Calculated properties

Cr2Pd2C (R-3m), (10-11) surface, 4.8 Å film by HSE06 hybrid DFT (remark: doubtful: it includes the strain energy of another functional's geometry) -> surface formation energy 0.60 J m-2
HfSbSe4 (#12), neutral Vac_Hf, 36-atom cell by r²SCAN+D3(BJ) -> density of states within about 0.4 eV of the Fermi energy 0.472 states/eV per atom
Ga4AlP3Sb2 (#8), (0 1 0)-oriented surface, 4.0 Å film by HSEsol+SOC -> electron affinity (EA) 3.53 eV
Ag5Sn (#12) by PET-OMAD-S (machine-learned potential) -> lowest ω_opt(Γ) (< 0 if imaginary) 61.94 1/cm
Mn2CoSi (#139), neutral Vac_Co, 32-atom cell, from the pure elements by GGA-PBEsol (remark: doubtful) -> defect formation enthalpy ΔH_f 1.07 eV
Mn2FeCo (#25), Re_Mn (next to 2 Co, 4 Fe and 6 Mn), 1 in 16 by GAM (remark: doubtful: it includes the strain energy of another functional's geometry) -> ΔE_sub -0.33 eV
Hf2AlB6 (#191), (10-10)-oriented surface, 9.2 Å film by r²SCAN+SOC -> workfunction 4.27 eV
Sr3Fe2SnO9 (#164) by GGA-PBEsol -> ΔE_f -2.11 eV atom⁻¹
Ta4AuSiC2 (P-6m2), (11-20) surface, 4.8 Å film by GGA-PBEsol -> workfunction 4.26 eV
PbZnCd2SSe3 (#6) by GGA-PBEsol -> ΔE_f -0.49 eV atom⁻¹
BaHf2O5 (C2/m), P substituting for O (site 5 of 8), 1 in 30 by HSE06 hybrid DFT -> theoretical occupied-unoccupied gap 1.807 eV, total magnetic moment per cell 1 μB, largest atomic spin magnetic moment 0.498 μB
Ag3TeSe3Br (#160), N_Se, 1 in 12 by TM (remark: doubtful: it includes the strain energy of another functional's geometry) -> ΔE_sub 2.30 eV
Ni2Se3S, 2D form by HSE06 hybrid DFT -> electron affinity (EA) 4.89 eV
Sr2CaWO6 (P21/c), S substituting for O (site 1 of 3), 1 in 24 by HSE06 hybrid DFT -> ΔE_sub 3.52 eV
BaO6Cl2 (#43), Se_Cl, 1 in 8 by HSE06 hybrid DFT -> unit-cell parameter a 11.99 angstrom, b-axis length 13.43 angstrom, c-axis lattice parameter 7.862 angstrom, average distance from the impurity site to the 3 nearest atoms 1.644 angstrom, relative change in volume per atom 1.437 %
Ti2Pt2SSe7 (#156) by DFT-LDA -> density of states within about 0.4 eV of the Fermi energy 0.376 states/eV per atom
ZrW2MoN2 (#99) by PET-MAD-S 1.6 (machine-learned potential) -> ΔE_f -0.21 eV atom⁻¹
Sc4P3Te (P63/mmc) by WC -> density of states within about 0.4 eV of the Fermi energy 0.275 states/eV per atom
PtAlO4 (#109), neutral Vac_Pt, 24-atom cell by r²SCAN+SOC -> density of states within about 0.4 eV of the Fermi energy 0.615 states/eV per atom
La2Ag3Zn4In (P-4m2) by r²SCAN+SOC -> density of states within about 0.4 eV of the Fermi energy 0.648 states/eV per atom
HfPd4Zn5 (#123), (1 0 1)-oriented surface, 12.1 Å film by GGA-PBEsol -> density of states within about 0.2 eV of the Fermi energy 0.432 states/eV per atom
CoNbGe2 (#129), (1 0 0)-oriented surface, 12.9 Å film by HSE03 -> density of states within about 0.2 eV of the Fermi energy 0.375 states/eV per atom
Nb5Ga4 (#193) by r²SCAN+SOC -> density of states within about 0.4 eV of the Fermi energy 0.448 states/eV per atom
HgZn2SSe2 (#1) by SG4 -> volume 23.2 Å^3/atom
RuCuAl3 (#107), (1 1 0)-oriented surface, 8.8 Å film by r2SCAN meta-GGA -> average nearest-neighbor distance ⟨d_NN⟩ 2.527 angstrom, extent of the slab's atomic coordinates along the surface normal 6.842 angstrom, minimum interatomic distance 2.458 angstrom
Ta3Mo5 (#123), vanadium incorporated on the molybdenum sublattice (next to 2 Mo and 6 Ta), 1 in 20 by r2SCAN meta-GGA -> ΔE_sub 0.22 eV
TiF2 (#225) by HSE06 hybrid DFT -> theoretical band gap 2.79 eV
Ga2SeS (#164), 2D form, 1 layer by r²SCAN+D3(BJ) (remark: doubtful) -> electron affinity (EA) 3.48 eV
Pd2NiAu (P4/mmm), (110) surface, 5.9 Å film by GAM -> workfunction 4.84 eV
Mg3MoO6 (R3), Sb substituting for Mg (site 1 of 3), 1 in 21 by MS-B86bl -> total magnetic moment per cell 3 μB, largest atomic spin magnetic moment 0.774 μB
HfZr2N (#71), (0 1 0)-oriented surface, 10.9 Å film by GGA-PBEsol -> density of states within about 0.2 eV of the Fermi energy 0.727 states/eV per atom
La2CrAl3 (#194) by PBEsol+SOC -> density of states within about 0.4 eV of the Fermi energy 0.751 states/eV per atom, largest atomic spin magnetic moment 3.127 μB, highest atom-resolved orbital moment m_L in absolute value 0.049 μB